Computed values

ordered Cs0.5Rb1.5TlF3 (#12) was studied in r²SCAN, where its nearest neighbours (Tl–F) equals 2.66 Å, its nearest neighbours (Rb–F) equals 2.73 Å and its nearest neighbours (Cs–F) equals 2.93 Å.

Sr6IrSb2 (#189) was studied in r2SCAN+rVV10, where its nearest neighbours (Sr–Ir) equals 3.16 Å and its nearest neighbours (Sr–Sb) equals 3.35 Å.

Within r²SCAN, Pd2InSn (#59) is found to have a nearest neighbours (Pd–Sn) of 2.72 Å and a nearest neighbours (Pd–In) of 2.76 Å.

Within r²SCAN, Sc4CuZn2Al (#166) is found to have a nearest neighbours (Sc–Cu) of 2.76 Å, a nearest neighbours (Sc–Zn) of 2.82 Å and a nearest neighbours (Sc–Al) of 2.92 Å.

Within r²SCAN, ordered K1.5Na0.5ZrO3 (#12) is found to have a nearest neighbours (Zr–O) of 2.13 Å, a nearest neighbours (Na–O) of 2.41 Å and a nearest neighbours (K–O) of 2.57 Å.

Within r2SCAN+U, KTlUI6 (#163) is found to have a nearest neighbours (U–I) of 3.03 Å, a nearest neighbours (Tl–I) of 3.48 Å and a nearest neighbours (K–I) of 3.56 Å.

Within r²SCAN, RhPt4Cu3 (#139) is found to have a nearest neighbours (Pt–Cu) of 2.66 Å and a nearest neighbours (Rh–Pt) of 2.69 Å.

Sc3GaB4 (#47) was studied in r²SCAN, where its nearest neighbours (B–B) equals 1.78 Å, its nearest neighbours (Sc–B) equals 2.50 Å and its nearest neighbours (Ga–B) equals 2.54 Å.